- SiO2 layer on Si(001) (model no. 3), Si dangling bond (backed by three Si, a centre of the Pb family) with added OH near the interface, 0.9 Å into the Si from interface 1: HISS (remark: one site in one model; the site was built around H, so may be tight; a lower structure may be missing; includes a wider rearrangement of the stack; not checked against measurements) OH binding energy (positive = bound) vs. the free radical, charge state 0 before and after 5.28 eV, binding energy (positive if bound) relative to a free OH radical (Fermi level at the VBM of Si) 5.21 eV, binding energy (positive if bound) relative to a free OH radical (Fermi level at mid-gap of Si) 5.28 eV, binding energy (positive if bound) relative to a free OH radical (Fermi level at the CBM of Si) 5.07 eV
- (001) SnF4, reaction Sn* + F* + Sn(acac)2(g) → Sn(acac)* + SnF(acac)(g) at a top Sn atom (originally bonded to 6 F), 1.65 nm² cell: ωB97M-V//r2SCAN+rVV10 (remark: not checked against measurements) ΔE of ligand uptake -0.83 eV
- fluorine substituting for oxygen in amorphous indium gallium zinc oxide (In:Ga:Zn = 1:1:2), at an O site originally bonded to Ga at 1.86 Å, Ga at 1.88 Å, Zn at 1.99 Å: DFT-r2SCAN (remark: a learned potential made the glass; not checked against measurements; one site in one model) V_O filling energy per ½F2 (charge 0 vacant, +1 occupied, εF at the CBM, negative if energy is released) -4.79 eV, V_O filling energy per ½F2 (charge +2 vacant, +1 occupied, εF at the CBM, negative if energy is released) -4.96 eV
- 3-atom Pd cluster on the unpassivated (001) surface of β-Mo2N-type tetragonal W2N, lowest form found, unreacted with the surface: r2SCAN+rVV10 (remark: this method missed its lab check; rests on an intact structure that is metastable against reacting with the surface; the slab's magnetism may be an artefact; the surface is metastable, as it has a lower form) binding energy per atom relative to isolated adatoms (positive = bound) -0.26 eV, reaction energy for cluster(N) → cluster(N−1) + isolated adatom, all adsorbed 0.41 eV, average binding energy per atom of the supported cluster, free-atom reference (positive = bound) 4.55 eV
- a-Si3N4 with 4.3 NH2/nm² and 4.3 NH/nm², reaction N-H* + MoCl5 → N-MoCl4* + HCl at a full inhibitor layer of 1,2-ethanedithiol (bound by ethanedithiol + NH2* → C2H5S2* + NH3; 3.4 per nm²), less one molecule per cell,, 1.16 nm² cell: r2SCAN+rVV10 (remark: not checked against measurements; an unconfirmed saddle; its edge-sharing tetrahedra may be unusually reactive; one patch of a glass that a learned potential made; the reference layer relaxed to a lower form; the slab has a lower form) apparent barrier (transition state vs. separated reactants) -0.03 eV, reaction barrier from the adsorbed state 1.30 eV, ETS(inhibited) − ETS(uninhibited), each at its best site 0.96 eV
- dehydrated a-SiO2 (1.4 free OH nm⁻², strained and exposed Si), reaction Si2H6 → SiH2(SiH3)* + H* (opening one of the surface's Si-O bonds), 1.45 nm² cell: rev-vdW-DF2//r2SCAN+rVV10 (remark: r2SCAN+rVV10 missed its lab check on barriers; a lower, reacted state exists; one patch of a glass that a learned potential made; the slab has a lower form) reaction barrier from the adsorbed state 0.40 eV
- Pd3Si (Pnma), r2SCAN structure, axes c < a < b: r2SCAN + spin-orbit coupling areal ballistic conductance for transport normal to the (001) plane 0.208 ×10¹⁵ S/m², areal ballistic conductance for transport normal to the (100) plane 0.225 ×10¹⁵ S/m², areal ballistic conductance for transport normal to the (010) plane 0.253 ×10¹⁵ S/m², areal ballistic conductance for transport normal to the (110) plane 0.241 ×10¹⁵ S/m², areal ballistic conductance for transport normal to the (101) plane 0.229 ×10¹⁵ S/m², areal ballistic conductance for transport normal to the (011) plane 0.229 ×10¹⁵ S/m²
- Al atom inserted into amorphous Y2Si2O7, Fermi level at mid-gap: PBEsol on r2SCAN geometries (remark: not checked against measurements; a learned potential made the glass) thermodynamically stable charge state 3 e
- non-defective Zn–O linkage near the a-SiO2/a-InGaZnO4 heterointerface (model 2), 0.1 Å into the amorphous SiO2 from interface 1, total charge 0, reaction: Zn-O + HF → Zn-F + H-O: RPBE + transition-state theory with a kT/h prefactor (remark: one path at one site in one model; may include a change elsewhere in the stack; not checked against measurements) log10 of the ZPE-corrected forward rate constant in s⁻¹ at 125 °C 7.6, log10 of the ZPE-corrected forward rate constant in s⁻¹ at 400 °C 10.0, log10 of the ZPE-corrected reverse rate constant in s⁻¹ at 125 °C 1.3, log10 of the ZPE-corrected reverse rate constant in s⁻¹ at 400 °C 6.3
- gaseous SiMe2(iBu), name: isobutyldimethylsilicon: binary-encounter-Bethe (BEB) theory on Hartree-Fock orbitals with an ωB97M-V threshold (remark: not checked against measurements) total electron-impact ionization cross section Q_ion(50 eV) 19.2 Å², total electron-impact ionization cross section Q_ion(70 eV) 20.1 Å², total electron-impact ionization cross section Q_ion(100 eV) 19.3 Å², total electron-impact ionization cross section Q_ion(200 eV) 15.0 Å², total electron-impact ionization cross section Q_ion(500 eV) 8.67 Å², total electron-impact ionization cross section Q_ion(1000 eV) 5.22 Å²
- attack of aqueous F⁻, accompanied by NH4⁺, on SiO2 (modeled by the Si(OH)2F-OSi(OH)3 cluster) with rupture of the Si–O bond, 3 further explicit waters, etchant at 1 mol/L, its parts already together, associative path: B3LYP-D4/C-PCM (remark: this method missed its lab check) increase in Gibbs energy at 25 °C across the pair of points setting the barrier in ωB97M-V 49.9 kJ/mol
- InGaZnO4 (amorphous), O atom (bonded to 1 In, 1 Ga and 2 Zn; 2.73 Å from the defect) at an O vacancy holding two H (charge +2; as one H on metal and a hydroxyl; the missing O was bonded to 2 In, 1 Ga and 1 Zn; nearest metals Ga at 2.0 Å, In at 2.2 Å, Zn at 2.5 Å, In at 2.5 Å and Zn at 3.2 Å): LAK on r2SCAN geometries (remark: such values missed their lab check; a learned potential made the glass) ¹⁷O C_Q 3.11 MHz
- second transition state in the aqueous cleavage of the In-O bond of In(OH)2(H2O)-OZn(OH)(H2O)2 (a cluster model of an oxide of In, Ga, Zn or Sn, such as IGZO or ITO) by H3PO4, 3 further explicit waters, etchant at 1 mol/L, a path on which the metal first binds the new group; at this point: H transfer: B3LYP-D4/C-PCM indium–oxygen separation along the bond to the leaving group 2.280 Å, imaginary-mode frequency νi (magnitude) 613 1/cm
- TS2 for cleavage of the Si–O bond of the SiO2 model cluster Si(OSiH3)(OH)2-OSiH3 by HF in water, 2 further explicit waters, etchant at 1 mol/L, associative path; at this point: H transfer: B3LYP-D4/C-PCM silicon–oxygen separation along the bond to the leaving group 1.817 Å, imaginary-mode frequency νi (magnitude) 378 1/cm
- isolated slab with 8 metal-atom layers built from bulk P42/nmc HfO2 in the (112) orientation, indexed on a 3.6 × 3.6 × 5.2 Å cell, with 3 HCl taken up on each face per 36 Å² cell: r2SCAN+rVV10 (remark: not checked against measurements; it may have no barrier to the lower form; only metastable) mean Bader charge of the cations in cation layer 1, counted inward from the surface and averaged over the two faces 2.63 e, mean Bader charge of the cations in cation layer 2, counted inward from the surface and averaged over the two faces 2.64 e, mean Bader charge of the cations in cation layer 3, counted inward from the surface and averaged over the two faces 2.69 e, mean Bader charge of the cations in cation layer 4, counted inward from the surface and averaged over the two faces 2.67 e
- gaseous C6F5, name: pentafluorophenyl radical: ωB97M-V//ωB97X-D3(BJ) (remark: not checked against measurements; spin-contaminated) ionisation energy (vertical) 10.00 eV
- amorphous ternary oxide containing gallium and zinc in a mole ratio of 5 to 1, Ga atom (neighbours O at 1.86, 1.87, 1.91 and 1.91 Å; nearest metal Ga at 2.84 Å; 1.83 Å from the defect) at an O vacancy (charge +1; the missing O was bonded to 3 Ga; nearest metals Ga at 1.7 Å, Ga at 1.8 Å, Ga at 2.3 Å, Ga at 3.4 Å and Ga at 3.4 Å): DFT-r2SCAN (remark: a learned potential made the glass; this form is never the stable one in HSE06) Ns↑ − Ns↓ in the atom's PAW sphere 0.018 electrons, p-orbital spin population in the atom's PAW sphere 0.031 electrons, nd↑ − nd↓ in the atom's PAW sphere 0.016 electrons
- short-circuited Ru(0001)/Pca2_1-Hf0.5Zr0.5O2(111)/Ru(0001) heterostructure, 6 cation planes thick, ordered alloy, hcp Ru strained to fit the film, abrupt single-domain model, polarization counted from cubic fluorite, with Nb in place of all the outermost cations and 1/2 O added for each outermost cation at its top interface, polarized away from the top interface, at the interface that the polarization points away from: r2SCAN+rVV10 (remark: not checked against measurements; the film reconstructed here) number of contacts from film O to electrode Ru, normalized by interface area 11.0 per nm², length of the shortest contact between oxygen in the film and ruthenium in the electrode 1.94 Å, mean contact distance between the film's oxygen and the electrode's ruthenium atoms 2.18 Å, number of contacts from film Nb to electrode Ru, normalized by interface area 6.6 per nm², length of the shortest contact between niobium in the film and ruthenium in the electrode 3.54 Å, mean contact distance between the film's niobium and the electrode's ruthenium atoms 3.65 Å
- HCl on p(2×1)-O/Mo(110), 0.5 ML O in threefold hollows, coverage 0.89 per nm², reacted: split into Cl (on Mo) and H (on Mo), 1 Cl-H bond opened: r2SCAN+rVV10 (remark: not checked against measurements; other products may be lower) energy change on reactive adsorption of the gas-phase molecule (negative if exothermic) -2.14 eV
- gas-phase dissociation ZrMeCl⁻ → ZrCl + CH3⁻: ωB97M-V//ωB97X-D3(BJ) (remark: not checked against measurements; a ground state's spin is unsure) dissociation energy (T = 0 K) 4.17 eV
- interstitial H2 molecule in a-InGaZnO of composition In:Ga:Zn = 3:2:1, mean over sites beside voids: HSE06 (relaxed in HSE06) + transition-state theory with r2SCAN prefactors (remark: a learned potential made the glass; not checked against measurements) lg of the lowest-barrier H2 → metal–H + hydroxyl rate in s⁻¹, 0 charge state, 100 °C 5.4, lg of the lowest-barrier H2 → metal–H + hydroxyl rate in s⁻¹, 0 charge state, 250 °C 7.3, lg of the lowest-barrier H2 → metal–H + hydroxyl rate in s⁻¹, 0 charge state, 400 °C 8.4
- the gas-phase reaction Ga(Me-amd) → Ga + Me-amd, Me-amd: N,N'-dimethylacetamidinato: CCSD(T)//PBE0-D3(BJ) (remark: not checked against measurements; the program warned about an electronic state) reaction enthalpy for bond cleavage at 298 K 371.6 kJ/mol
- La2Ni2Zn (Immm), r2SCAN structure, axes a < b < c: r2SCAN + spin-orbit coupling mean Fermi velocity vF 3.68 ×10⁵ m/s
- amorphous indium gallium zinc oxide with an atomic ratio of In:Ga:Zn = 1:3:6, O atom (bonded to 1 Ga and 3 Zn at 1.83 to 2.04 Å), defect-free, quenched sample 3: HSE06 on r2SCAN geometries (remark: such values missed their lab check; a learned potential made the glass) ¹⁷O C_Q 2.79 MHz